Relaxed structures from a DFT study of a Ge vacancy near the interface of HfO2/SiO2 on Si0.5Ge0.5(001) strained to Si

They can include metastable forms and reference structures, such as a clean host or a free molecule. Learned potentials proposed many of the starting structures, and made any amorphous part.

A periodic cell (Ge39H4Hf33O130Si82, charge -4), relaxed in r2SCAN:
288
Lattice="10.8885 0 0 0 10.8885 0 1.0953 -0.3708 38.3968" pbc="T T T"
O 2.829 2.75 0.058
O 8.285 8.122 0.078
Si 4.019 3.861 0.199
Si 1.949 7.051 0.247
Si 9.44 9.266 0.154
Si 1.575 1.743 0.32
Si 4.017 9.44 0.27
Si 7.46 1.796 0.446
Si 7.179 6.968 0.36
Si 9.094 3.607 0.472
Si 2.809 0.088 1.537
Si 0.18 8.099 1.455
Si 8.454 0.035 1.595
Si 5.627 2.74 1.573
Si 2.998 5.489 1.6
Ge 5.579 8.219 1.569
Ge 10.934 2.792 1.724
Si 8.275 5.407 1.699
Si 4.232 1.376 2.949
Ge 1.512 9.504 2.917
Ge 1.53 4.197 3.016
Si 9.734 6.785 2.958
Ge 6.996 9.596 2.979
Ge 9.719 1.308 3.148
Ge 6.907 4.081 3.096
Ge 4.29 6.83 3.064
Si 2.892 2.739 4.343
Si 8.362 8.159 4.33
Si 5.56 0.017 4.383
Si 0.14 5.489 4.442
Si 2.894 8.212 4.392
Si 8.327 2.725 4.462
Ge 5.609 5.471 4.534
Ge 0.228 10.827 4.488
Ge 6.948 1.348 5.81
Ge 1.587 1.401 5.841
Ge 4.168 4.074 5.843
Si 9.692 4.094 5.828
Ge 1.545 6.836 5.8
Si 4.246 9.539 5.811
Ge 9.648 9.491 5.831
Ge 7.044 6.863 5.863
Si 2.928 0.009 7.229
Si 8.322 0.005 7.221
Ge 5.584 2.721 7.245
Si 11.031 2.73 7.222
Si 8.366 5.438 7.249
Si 2.877 5.487 7.235
Si 5.593 8.187 7.231
Ge 11.047 8.152 7.256
Si 9.66 1.368 8.601
Ge 1.538 4.096 8.616
Si 4.261 6.795 8.624
Ge 6.991 9.523 8.643
Ge 1.543 9.554 8.644
Ge 4.233 1.353 8.691
Ge 6.966 4.1 8.661
Ge 9.68 6.798 8.697
Si 10.971 -0.008 9.991
Si 8.309 2.681 10.032
Si 2.935 8.164 10.007
Ge 5.669 0.027 10.104
Si 2.927 2.8 10.054
Si 5.56 5.433 10.065
Ge 11.066 5.423 10.1
Si 8.32 8.166 10.096
Ge 1.504 1.365 11.292
Ge 9.566 4.106 11.445
Si 4.32 4.038 11.534
Ge 7.005 6.711 11.477
Ge 1.592 6.847 11.461
Ge 4.29 9.485 11.459
Si 9.642 9.571 11.466
Ge 6.948 1.446 11.597
Si 2.918 0.089 12.681
Ge 10.952 2.641 12.736
Si 2.971 5.465 12.849
Si 11.023 8.206 12.782
Ge 5.673 8.098 12.941
Si 8.296 -0.012 12.962
Si 8.147 5.245 13.006
Si 5.795 2.951 13.105
Ge 1.462 4.084 14.029
Si 9.629 6.832 14.038
Ge 1.562 9.615 14.027
Si 4.266 1.366 14.11
Ge 9.493 1.519 14.349
Ge 4.393 6.637 14.423
Ge 7.001 9.495 14.501
Si 2.608 2.513 15.323
Si 10.787 5.298 15.311
Si 8.176 3.55 15.44
Si 11.319 0.273 15.504
Si 3.276 8.686 15.479
Si 4.999 10.433 15.476
Si 6.317 5.292 15.64
Si 8.284 7.788 15.746
O 1.524 1.419 15.908
O 9.586 4.324 15.925
O 7.169 6.644 16.059
H 0.66 5.93 16.413
O 3.07 3.35 16.649
O 7.827 2.57 16.755
H 5.211 -0.02 16.89
O 2.467 8.629 16.94
O 11.171 10.268 16.882
O 5.454 5.043 17.027
O 8.953 8.058 17.247
Si 1.284 9.355 17.796
Si 2.592 3.415 18.188
O 1.063 3.992 18.315
Si 7.84 2.687 18.362
O 10.029 5.906 18.365
Si 5.361 4.55 18.542
Si 9.814 7.502 18.516
O 11.255 8.238 18.519
O 2.684 1.918 18.77
O 6.408 3.336 18.788
O 9.245 3.432 18.766
O 3.793 4.261 18.908
Si 10.505 4.463 18.945
O 2.003 10.261 18.922
O 7.751 1.271 19.123
O 5.934 5.624 19.622
Si 2.102 0.771 19.723
O 9.091 7.787 19.971
O 0.603 1.269 20.13
O 6.782 9.987 20.248
Si 7.658 0.451 20.515
O 10.759 4.646 20.52
O 9.236 0.15 20.844
O 3.021 0.588 21.028
Si 6.432 5.158 21.108
O 7.871 4.47 21.338
Si 10.505 0.984 21.36
Si 9.253 7.967 21.585
Hf 6.052 8.738 21.583
O 5.318 4.123 21.717
O 4.186 8.138 21.796
O 7.126 1.177 21.856
O 3.253 5.714 21.933
O 6.462 6.6 21.857
Hf 9.738 4.409 22.133
O 10.389 8.926 22.06
O 10.113 2.355 22.202
O 2.864 3.129 22.385
O 9.375 6.517 22.364
O 1.652 7.735 22.421
O 7.906 8.511 22.389
Si 3.912 4.34 22.453
O 11.296 0.276 22.589
Si 3.125 7.198 22.562
Hf 3.16 1.028 22.934
O 5.487 10.166 22.865
O 11.321 4.761 23.421
Hf 0.84 9.227 23.466
O 2.773 9.974 23.595
Hf 7.64 6.612 23.674
Hf 6.643 0.813 23.782
O 4.871 1.809 23.774
O 1.71 1.794 24.061
O 3.898 4.543 24.115
O 6.508 4.964 24.118
O 3.507 7.227 24.213
Hf 10.531 1.53 24.259
O 8.49 1.945 24.291
O 8.906 4.829 24.254
O 5.969 7.6 24.372
Hf 1.904 3.819 24.458
Hf 4.565 9.23 24.555
Hf 10.497 6.011 25.002
O 11.559 7.833 24.982
O 10.805 10.614 25.035
O 8.861 7.423 25.061
O 6.436 10.109 25.143
Hf 7.527 3.572 25.332
Hf 5.086 5.898 25.277
O 3.984 0.191 25.556
O 11.063 3.026 25.556
O 6.565 1.699 25.726
O 1.464 5.47 25.684
Hf 4.55 2.205 25.996
O 2.735 3.045 26.188
O 5.606 3.995 26.255
O 3.747 8.633 26.332
Hf 2.192 7.279 26.367
O 6.817 6.224 26.579
O 3.787 5.968 26.79
O 8.799 9.723 26.826
O 9.958 5.939 26.898
Hf 8.487 7.593 27.091
Hf 10.677 10.409 27.107
Hf 6.837 10.519 27.079
O 8.028 3.724 27.219
O 1.661 0.753 27.303
O 1.417 9.098 27.268
O 10.05 1.427 27.359
Hf 3.307 10.372 27.356
Hf 1.043 2.65 27.475
O 4.596 1.3 27.771
O 6.929 8.617 27.91
Hf 6.596 5.004 28.213
O 7.272 1.117 28.432
O 1.968 6.839 28.39
O 10.128 7.872 28.357
O 10.439 3.853 28.536
Hf 8.903 2.443 28.65
O 2.294 3.781 28.651
Hf 3.505 5.464 28.825
O 4.972 3.885 28.896
O 8.174 6.096 28.881
Hf 10.1 5.808 29.046
O 5.245 6.565 29.064
O 10.705 10.302 29.2
Hf 0.939 8.491 29.332
O 2.931 9.635 29.327
Hf 5.612 1.919 29.494
Hf 5.645 8.602 29.464
O 0.947 1.873 29.746
O 7.337 3.427 29.708
O 5.454 -0.17 30.138
O 3.741 1.606 30.305
Hf 2.364 3.021 30.537
O 11.159 6.907 30.478
O 9.272 1.833 30.572
O 7.258 8.409 30.563
O 2.919 5.164 30.707
Hf 10.912 0.479 30.906
Hf 3.661 10.468 30.959
O 9.575 4.634 31.098
O 0.92 9.369 31.244
O 4.504 8.598 31.291
O 5.872 2.57 31.599
Hf 7.944 3.242 31.676
O 1.941 0.863 31.996
O 1.09 3.743 32.028
Si 7.657 8.488 32.104
Si 10.594 4.522 32.331
O 3.517 3.443 32.43
O 7.13 4.94 32.406
O 9.138 7.926 32.356
Hf 11.12 7.884 32.44
O 9.899 0.112 32.627
O 2.409 7.258 32.583
O 7.45 10.003 32.637
Si 4.842 2.651 32.85
Hf 2.527 5.24 32.769
O 7.845 1.748 32.978
O 11.212 5.851 33.001
O 6.543 7.615 33.008
O 3.228 9.875 33.126
Si 8.418 0.271 33.24
O 4.251 1.173 33.246
Hf 4.1 7.989 33.223
O 4.763 5.974 33.253
Si 2.744 0.506 33.376
O 9.813 3.589 33.443
Si 6.415 5.983 33.371
O 5.441 3.348 34.211
O 11.154 8.736 34.256
O 1.922 0.812 34.698
O 2.466 5.228 34.747
O 7.196 5.889 34.817
O 8.265 0.086 34.876
Si 9.997 3.454 35.086
O 3.468 7.646 35.147
O 11.521 2.918 35.473
O 8.808 2.521 35.633
O 9.634 4.928 35.634
O 9.27 7.476 35.6
O 3.495 2.564 35.718
Si 5.122 2.822 35.725
Si 2.488 6.494 35.746
Si 10.77 8.149 35.691
Si 1.964 1.986 35.815
Si 8.483 6.077 35.793
Si 7.817 1.254 35.887
O 6.205 1.59 35.868
O 11.862 7.016 36.058
O 5.454 3.802 36.996
O 10.815 9.219 36.959
O 2.887 5.905 37.225
O 1.87 1.268 37.27
O 7.859 5.99 37.298
O 8.137 0.773 37.394
H 5.721 9.622 37.428
H 10.68 3.657 37.545
O 3.99 7.955 38.246

A periodic cell (Ge39H4Hf33O130Si82, charge -3, net moment 1 μB), relaxed in r2SCAN:
288
Lattice="10.8885 0 0 0 10.8885 0 1.0953 -0.3708 38.3968" pbc="T T T"
O 2.836 2.678 0.018
O 8.299 8.052 0.068
Si 4.021 3.793 0.192
Si 9.445 9.203 0.167
Si 1.58 1.675 0.292
Si 1.953 6.992 0.256
Si 4.019 9.376 0.282
Si 7.46 1.736 0.449
Si 7.191 6.902 0.371
Si 9.089 3.544 0.477
Si 2.802 0.023 1.542
Si 0.18 8.031 1.468
Si 5.621 2.669 1.573
Si 2.996 5.417 1.597
Ge 5.58 8.148 1.574
Si 8.446 10.856 1.596
Ge 0.05 2.716 1.707
Si 8.27 5.335 1.72
Ge 1.511 9.435 2.932
Si 4.229 1.307 2.956
Ge 1.528 4.12 3.012
Si 9.733 6.712 2.973
Ge 6.994 9.525 2.986
Ge 9.722 1.236 3.142
Ge 6.895 3.999 3.113
Ge 4.287 6.756 3.066
Si 8.354 8.085 4.342
Si 2.886 2.667 4.351
Si 0.141 5.408 4.449
Si 2.89 8.132 4.404
Si 5.557 10.831 4.391
Si 8.326 2.638 4.471
Ge 5.59 5.393 4.546
Ge 0.216 10.753 4.501
Ge 1.579 1.331 5.848
Ge 6.954 1.253 5.832
Si 9.689 4.013 5.832
Ge 1.541 6.752 5.821
Ge 9.641 9.408 5.848
Si 4.244 9.463 5.816
Ge 4.146 4.003 5.865
Ge 7.03 6.784 5.87
Si 2.92 -0.069 7.226
Si 11.017 2.648 7.237
Ge 5.59 2.654 7.24
Si 8.365 5.364 7.247
Si 5.576 8.103 7.242
Si 2.849 5.4 7.283
Ge 11.037 8.068 7.279
Si 8.312 10.781 7.262
Si 9.661 1.275 8.618
Si 4.238 6.731 8.65
Ge 1.534 9.484 8.648
Ge 4.237 1.282 8.666
Ge 1.482 4.016 8.672
Ge 6.973 4.034 8.66
Ge 9.658 6.714 8.723
Ge 6.987 9.383 8.692
Si 8.307 2.599 10.025
Si 2.91 2.693 10.04
Si 2.893 8.094 10.034
Si 10.966 10.786 10.02
Ge 5.654 -0.06 10.075
Si 5.576 5.376 10.059
Ge 10.999 5.352 10.181
Si 8.306 8.012 10.191
Ge 1.549 1.232 11.306
Ge 4.279 9.431 11.437
Ge 6.952 1.346 11.549
Si 4.31 3.974 11.451
Ge 9.519 3.962 11.538
Ge 1.519 6.811 11.517
Si 9.651 9.459 11.506
Ge 6.975 6.529 11.643
Ge 11.047 2.56 12.726
Si 2.912 -0.034 12.752
Si 2.996 5.419 12.77
Si 8.312 -0.075 12.938
Ge 5.662 8.103 12.929
Si 10.979 8.149 12.944
Si 5.798 2.899 12.964
Si 8.098 4.941 13.275
Ge 1.514 4.088 13.99
Si 4.286 1.386 14.06
Si 9.487 6.732 14.193
Ge 1.678 9.449 14.217
Ge 9.677 1.319 14.308
Ge 4.187 6.801 14.326
Ge 6.978 9.517 14.488
Si 2.65 2.521 15.298
Si 8.714 3.325 15.289
Si 10.938 5.34 15.339
Si 0.56 0.205 15.499
Si 5.051 10.577 15.5
Si 7.983 7.692 15.817
O 1.595 1.413 15.902
Si 3.603 8.665 15.924
O 9.941 4.171 16.008
Si 5.754 6.73 16.123
H 0.865 5.983 16.397
O 7.834 2.798 16.593
O 3.134 3.347 16.63
H 5.442 0.231 16.839
O 4.88 7.934 16.851
O 11.155 10.364 16.948
O 5.676 5.395 17.067
O 2.455 8.728 17.144
O 8.716 7.967 17.316
Si 1.218 9.443 17.894
Si 7.845 2.808 18.221
Si 2.653 3.465 18.162
O 1.119 4.035 18.307
O 10.057 5.938 18.315
Si 5.412 4.732 18.493
Si 9.718 7.51 18.505
O 11.105 8.338 18.539
O 6.442 3.499 18.659
O 9.273 3.46 18.7
O 2.755 2 18.838
O 3.848 4.385 18.807
Si 10.537 4.493 18.883
O 7.677 1.387 18.993
O 1.87 10.358 19.071
O 5.93 5.728 19.671
Si 2.098 0.891 19.794
O 8.987 7.734 19.978
O 0.638 1.491 20.212
O 6.789 10.094 20.214
Si 7.638 0.595 20.41
O 10.741 4.692 20.475
O 9.227 0.326 20.719
O 3.003 0.682 21.115
Si 6.425 5.243 21.136
Si 10.465 1.124 21.346
O 7.873 4.583 21.374
Hf 6.078 8.838 21.539
Si 9.229 8.025 21.555
O 5.331 4.188 21.749
O 7.122 1.295 21.782
O 6.436 6.695 21.881
O 10.398 8.99 21.92
O 3.314 5.802 21.971
Hf 9.759 4.516 22.106
O 10.074 2.47 22.233
O 4.24 8.271 22.198
O 2.859 3.215 22.44
O 9.369 6.619 22.413
O 1.637 7.771 22.425
O 7.892 8.617 22.372
Si 3.933 4.403 22.497
O 11.147 0.341 22.598
Si 3.091 7.234 22.672
O 5.491 10.304 22.791
Hf 3.173 1.091 23.019
O 11.325 4.874 23.423
Hf 0.771 9.291 23.412
O 2.674 10.026 23.567
Hf 6.64 0.918 23.71
Hf 7.618 6.67 23.675
O 4.919 1.964 23.767
O 1.65 1.862 24.035
O 6.502 5.028 24.142
O 3.897 4.603 24.161
Hf 10.49 1.584 24.251
O 8.458 2.017 24.273
O 8.897 4.902 24.267
O 3.409 7.224 24.333
O 5.937 7.643 24.408
Hf 4.534 9.248 24.405
Hf 1.872 3.885 24.454
O 11.522 7.888 24.943
O 10.728 -0.241 25.016
Hf 10.471 6.087 25.016
O 8.8 7.499 25.09
O 6.355 10.202 25.073
Hf 7.539 3.632 25.322
Hf 5.079 5.958 25.312
O 3.851 0.344 25.395
O 11.037 3.107 25.546
O 6.572 1.741 25.739
O 1.429 5.532 25.726
Hf 4.551 2.28 25.944
O 2.727 3.089 26.181
O 5.62 4.055 26.28
Hf 2.194 7.361 26.316
O 3.741 8.772 26.271
O 6.775 6.295 26.624
O 3.791 6.055 26.823
O 8.685 9.799 26.815
O 9.886 6.021 26.905
Hf 6.779 -0.223 26.993
Hf 8.383 7.659 27.095
Hf 10.591 10.442 27.075
O 1.576 0.806 27.193
O 8.039 3.777 27.212
O 1.358 9.152 27.193
Hf 3.188 10.489 27.227
O 10.01 1.478 27.324
Hf 1.01 2.723 27.447
O 4.653 1.225 27.68
O 6.728 8.765 27.88
Hf 6.578 4.988 28.209
O 10.053 7.965 28.331
O 7.278 1.181 28.426
O 1.972 6.919 28.377
O 10.435 3.916 28.512
O 2.294 3.817 28.629
Hf 8.912 2.492 28.651
Hf 3.452 5.505 28.813
O 4.95 3.842 28.867
O 8.114 6.173 28.875
Hf 10.044 5.869 29.028
O 5.268 6.498 29.134
O 2.83 9.741 29.214
O 10.68 10.361 29.173
Hf 0.896 8.54 29.288
Hf 5.623 1.959 29.454
Hf 5.82 8.429 29.636
O 0.969 1.897 29.685
O 7.345 3.479 29.7
O 5.455 10.564 29.925
O 3.783 1.564 30.244
O 11.115 6.958 30.436
Hf 2.4 3.009 30.505
O 9.298 1.871 30.559
O 2.918 5.165 30.695
O 7.396 8.232 30.68
Hf 3.671 10.417 30.84
Hf 10.937 0.509 30.881
O 9.584 4.652 31.076
O 4.493 8.547 31.227
O 0.935 9.382 31.21
O 5.897 2.541 31.558
Hf 7.965 3.252 31.679
O 1.984 0.867 31.922
O 1.108 3.706 31.986
Si 7.736 8.427 32.24
Si 10.621 4.506 32.293
O 3.552 3.423 32.381
O 7.127 4.941 32.397
Hf 11.188 7.884 32.446
O 9.198 7.868 32.508
O 9.923 0.114 32.59
O 2.432 7.243 32.569
O 7.494 9.977 32.618
Si 4.874 2.631 32.824
Hf 2.551 5.211 32.763
O 7.856 1.73 32.944
O 11.269 5.83 32.946
O 3.252 9.859 33.037
O 6.55 7.607 33.085
Si 8.449 0.266 33.225
O 4.289 1.149 33.2
O 4.77 5.964 33.243
Si 2.78 0.495 33.307
Hf 4.1 7.977 33.253
O 9.828 3.58 33.403
Si 6.418 5.952 33.403
O 5.46 3.33 34.185
O 11.204 8.713 34.265
O 1.949 0.786 34.626
O 2.488 5.201 34.729
O 8.301 0.068 34.85
O 7.212 5.836 34.83
Si 10.021 3.425 35.059
O 3.465 7.616 35.13
O 11.543 2.875 35.425
O 8.822 2.499 35.589
O 9.671 4.902 35.599
O 9.284 7.444 35.584
O 3.513 2.524 35.669
Si 5.14 2.785 35.705
Si 10.783 8.117 35.695
O 6.226 1.555 35.818
Si 1.985 1.936 35.776
Si 8.511 6.037 35.799
Si 2.492 6.451 35.752
Si 7.839 1.23 35.872
O 11.867 6.967 36.039
O 5.465 3.748 36.984
O 10.828 9.167 36.969
O 1.892 1.207 37.221
O 2.898 5.86 37.216
O 7.893 5.924 37.297
O 8.154 0.748 37.371
H 5.724 9.562 37.439
H 10.65 3.59 37.537
O 3.993 7.894 38.241

A periodic cell (Ge39H4Hf33O130Si82, charge -3, net moment 1 μB), relaxed in r2SCAN:
288
Lattice="10.8885 0 0 0 10.8885 0 1.0953 -0.3708 38.3968" pbc="T T T"
O 2.844 2.748 -0.002
O 8.305 8.122 0.038
Si 9.456 9.268 0.146
Si 4.032 3.86 0.174
Si 1.966 7.052 0.249
Si 4.03 9.434 0.245
Si 1.595 1.738 0.283
Si 7.476 1.801 0.438
Si 9.107 3.609 0.447
Si 7.206 6.966 0.353
Si 0.196 8.103 1.447
Si 2.826 0.089 1.511
Ge 5.596 8.22 1.543
Si 8.47 0.038 1.58
Si 5.64 2.747 1.555
Si 3.019 5.487 1.587
Ge 0.067 2.793 1.684
Si 8.298 5.407 1.684
Si 4.247 1.379 2.926
Si 9.749 6.783 2.945
Ge 1.531 9.512 2.901
Ge 1.544 4.194 2.991
Ge 4.312 6.834 3.045
Ge 7.01 9.596 2.957
Ge 9.744 1.315 3.121
Ge 6.923 4.088 3.079
Si 2.907 2.742 4.321
Si 8.374 8.161 4.31
Si 5.577 0.021 4.36
Si 8.35 2.731 4.436
Si 0.159 5.488 4.421
Si 2.914 8.218 4.372
Ge 5.625 5.479 4.521
Ge 0.246 10.834 4.471
Ge 1.609 1.407 5.823
Ge 6.97 1.353 5.777
Ge 4.174 4.085 5.822
Si 9.715 4.095 5.811
Ge 1.56 6.842 5.774
Ge 9.662 9.493 5.806
Si 4.262 9.551 5.793
Ge 7.055 6.878 5.852
Si 2.946 0.019 7.22
Si 8.345 0.016 7.191
Ge 5.605 2.731 7.203
Si 11.058 2.728 7.212
Si 2.885 5.501 7.22
Si 8.389 5.451 7.22
Si 5.598 8.207 7.223
Ge 11.066 8.161 7.232
Si 9.689 1.357 8.583
Ge 1.545 4.114 8.611
Ge 6.987 4.104 8.61
Si 4.256 6.814 8.609
Ge 7.016 9.545 8.621
Ge 1.559 9.561 8.63
Ge 4.263 1.377 8.667
Ge 9.702 6.806 8.669
Si 10.987 -0.024 9.998
Si 8.392 2.745 9.98
Si 2.953 2.819 10.037
Si 5.632 5.497 10.003
Si 2.916 8.163 10.015
Ge 5.684 0.041 10.087
Ge 11.012 5.383 10.107
Si 8.316 8.153 10.065
Ge 1.512 1.398 11.265
Ge 4.327 9.475 11.434
Ge 7.056 1.46 11.511
Si 4.34 4.153 11.458
Ge 9.341 4.295 11.523
Ge 7.198 6.56 11.482
Ge 1.519 6.846 11.451
Si 9.657 9.51 11.462
Si 2.932 0.099 12.669
Ge 10.924 2.74 12.665
Si 2.966 5.524 12.813
Si 8.332 -0.027 12.908
Si 5.77 2.925 12.94
Ge 5.77 8.056 12.89
Si 10.9 8.074 12.877
Ge 1.499 4.106 13.985
Ge 1.56 9.568 13.991
Si 4.301 1.401 14.118
Si 9.391 6.62 14.119
Si 7.249 4.446 14.162
Ge 9.715 1.336 14.265
Ge 4.237 6.851 14.382
Ge 7.034 9.516 14.448
Si 2.625 2.534 15.311
Si 10.838 5.26 15.326
Si 5.043 10.463 15.448
Si 0.542 0.198 15.469
Si 8.682 3.098 15.457
Si 3.256 8.795 15.463
Si 5.937 5.76 15.632
Si 8.238 7.826 15.789
O 1.604 1.378 15.872
O 9.897 4.068 16.038
O 6.942 6.914 16.231
H 0.722 5.944 16.394
O 3.054 3.336 16.672
O 8.007 2.381 16.776
H 5.278 0.005 16.861
O 11.214 10.287 16.901
O 5.248 5.207 17.014
O 2.507 8.682 16.964
O 8.936 8.1 17.283
Si 1.303 9.365 17.822
Si 2.586 3.388 18.211
Si 7.855 2.699 18.343
O 10.028 5.913 18.334
O 1.065 3.976 18.36
Si 5.315 4.604 18.485
Si 9.816 7.511 18.505
O 11.264 8.238 18.529
O 6.43 3.437 18.551
O 2.678 1.897 18.817
O 9.232 3.449 18.816
O 3.792 4.225 18.937
Si 10.503 4.48 18.935
O 1.989 10.243 19.004
O 7.63 1.354 19.192
O 5.901 5.621 19.619
Si 2.088 0.765 19.782
O 9.068 7.763 19.964
O 0.589 1.278 20.177
O 6.728 10.025 20.285
Si 7.607 0.492 20.543
O 10.741 4.704 20.518
O 9.19 0.187 20.822
O 2.978 0.605 21.12
Si 6.4 5.181 21.102
Si 10.451 1.011 21.37
O 7.846 4.517 21.36
Si 9.229 7.979 21.561
Hf 6.033 8.77 21.614
O 5.307 4.139 21.74
O 6.415 6.635 21.841
O 7.112 1.205 21.902
O 3.274 5.742 21.986
O 10.378 8.94 21.994
Hf 9.729 4.443 22.118
O 10.072 2.391 22.21
O 4.179 8.21 22.157
O 2.852 3.146 22.444
O 9.345 6.552 22.388
O 7.88 8.544 22.38
Si 3.912 4.346 22.495
O 1.592 7.7 22.476
O 11.168 0.285 22.634
Si 3.055 7.177 22.684
O 5.44 10.25 22.862
Hf 3.164 1.03 23.026
O 11.299 4.797 23.437
Hf 0.756 9.238 23.466
O 2.663 9.967 23.599
Hf 7.607 6.615 23.657
Hf 6.617 0.84 23.806
O 4.899 1.908 23.812
O 1.655 1.807 24.061
O 6.485 4.982 24.141
O 3.88 4.552 24.161
Hf 10.485 1.537 24.266
O 8.455 1.971 24.308
O 8.878 4.853 24.263
O 3.395 7.183 24.346
O 5.913 7.599 24.362
Hf 1.862 3.831 24.467
Hf 4.497 9.2 24.459
Hf 10.456 6.032 25.025
O 11.496 7.84 24.991
O 10.71 10.608 25.047
O 8.778 7.446 25.081
O 6.329 10.129 25.148
Hf 7.524 3.589 25.329
Hf 5.063 5.913 25.307
O 3.838 0.283 25.432
O 11.031 3.055 25.562
O 1.415 5.481 25.732
O 6.563 1.694 25.782
Hf 4.533 2.234 25.968
O 2.717 3.047 26.203
O 5.606 4.012 26.278
Hf 2.173 7.307 26.345
O 3.725 8.711 26.317
O 6.75 6.267 26.618
O 3.778 6.002 26.829
O 8.658 9.77 26.838
O 9.868 5.982 26.909
Hf 8.369 7.627 27.091
Hf 10.564 10.404 27.106
Hf 6.733 10.623 27.063
O 1.565 0.768 27.222
O 8.027 3.749 27.216
O 1.346 9.119 27.215
Hf 3.166 10.439 27.261
O 10 1.443 27.353
Hf 1 2.683 27.469
O 4.665 1.169 27.7
O 6.717 8.713 27.902
Hf 6.566 4.962 28.207
O 10.048 7.938 28.322
O 1.956 6.877 28.395
O 7.278 1.153 28.465
O 10.428 3.893 28.52
O 2.287 3.779 28.647
Hf 8.903 2.472 28.667
Hf 3.443 5.466 28.825
O 4.942 3.808 28.863
O 8.1 6.154 28.868
Hf 10.03 5.845 29.036
O 5.257 6.46 29.146
O 2.81 9.708 29.244
O 10.657 10.33 29.198
Hf 0.883 8.515 29.305
Hf 5.618 1.94 29.47
O 0.957 1.869 29.7
O 7.337 3.469 29.707
Hf 5.808 8.387 29.656
O 5.451 10.529 29.932
O 3.779 1.539 30.256
O 11.096 6.94 30.444
Hf 2.387 2.978 30.526
O 9.291 1.863 30.576
O 2.913 5.135 30.708
O 7.392 8.211 30.695
Hf 10.925 0.487 30.902
Hf 3.671 10.395 30.856
O 9.575 4.649 31.067
O 4.481 8.52 31.236
O 0.919 9.365 31.226
O 5.884 2.539 31.561
Hf 7.955 3.247 31.689
O 1.979 0.855 31.933
O 1.092 3.69 31.994
Si 10.607 4.498 32.288
Si 7.727 8.416 32.254
O 3.533 3.401 32.402
O 7.119 4.941 32.395
O 9.188 7.857 32.528
Hf 11.179 7.869 32.459
O 9.909 0.111 32.61
O 2.424 7.227 32.575
O 7.485 9.967 32.629
Si 4.867 2.621 32.832
Hf 2.538 5.197 32.776
O 7.833 1.722 32.947
O 11.259 5.815 32.95
O 3.252 9.85 33.041
O 6.533 7.602 33.094
Si 8.432 0.262 33.238
O 4.294 1.136 33.207
Si 2.781 0.486 33.317
O 4.761 5.951 33.255
Hf 4.093 7.962 33.262
O 9.799 3.579 33.393
Si 6.41 5.945 33.408
O 5.465 3.334 34.178
O 11.213 8.723 34.257
O 1.955 0.787 34.635
O 2.473 5.21 34.742
O 7.213 5.838 34.828
O 8.278 0.075 34.863
Si 10.01 3.435 35.05
O 3.455 7.624 35.134
O 11.534 2.882 35.4
O 8.809 2.514 35.582
O 9.671 4.918 35.583
O 9.285 7.466 35.569
O 3.509 2.551 35.653
Si 5.135 2.81 35.704
Si 10.783 8.142 35.691
O 6.214 1.575 35.832
Si 1.983 1.958 35.768
Si 8.515 6.056 35.79
Si 2.48 6.464 35.76
Si 7.826 1.247 35.879
O 11.856 6.986 36.046
O 10.836 9.215 36.942
O 5.468 3.799 36.959
O 1.895 1.248 37.219
O 2.896 5.891 37.225
O 7.904 5.964 37.289
O 8.153 0.779 37.377
H 5.728 9.613 37.396
H 10.671 3.647 37.505
O 4.004 7.948 38.21
